DFT results

crystal & symmetry & method & energy of formation [eV/atom] \\
\hline
As1 Hg1 Pd1 & I4/mmm & DFT (PBEsol) & -0.17 \\
Ta1 Te4 Ti1 & P2/m & r2SCAN+D4 & -0.62 \\